* zincblende GaAs in F-43m, H_i–N_As, charge 0, spin 1/2, about C3v symmetry, nucleus: As with 4 Ga at 2.43 to 2.45 Å, 2.43 Å from the atom with the most spin, mean of 3 alike: hybrid DFT (HSE06) (remark: the isotropic part lacks core polarization; in a test radical the isotropic part was over 25% off the all-electron value) ⁷⁵As isotropic hyperfine coupling constant a_iso 68.5 MHz, b(⁷⁵As) (anisotropic hf term, A∥ = a + 2b) 14.3 MHz